1. ordered Cs0.5Rb0.5LiSe [P4mm]: r²SCAN (remark: doubtful: two programs disagree under PBEsol) refractive index difference n_e − n_o -0.052
2. SnPbGe2Te6 [P312], -1% (0001) biaxial strain: rVV10 (remark: without LO-TO splitting) ω_max(Γ) 244 cm-1